otherwise H-covered Si(111), band of the bend of SiH bonded to three Si (4 modes per cell) beside the reacting site before the step SiHCl3(g) → SiHCl2* + Cl* (at two neighbouring top atoms (bare Si and bare Si)), 1.2 nm² cell / DFT-PBEsol (remark: not checked against measurements) / infrared intensity (per cell, field normal to the surface): 0.0 km/mol
α-cristobalite SiO2(101) with 4.9 single silanols per nm², band of the Si-O stretch of OH bonded to Si (the higher in wavenumber of 2 such; one mode per cell) at the reacting site after the step O-Ru(EtCp)* + N2H4 → O-Ru(NHNH2)* + EtCpH (earlier: Ru(EtCp)(dmpd) binds at O-H and loses dmpd as Hdmpd; dmpd = 2,4-dimethylpentadienyl), 1.6 nm² cell / rev-vdW-DF2 (remark: not checked against measurements; the product may have lower forms) / infrared intensity (per cell, field normal to the surface): 27 km/mol